First-principles data

ScMn$_2$Ga$_4$ [I4/mmm, #139] | r²SCAN | enthalpy of formation: -0.38 eV atom⁻¹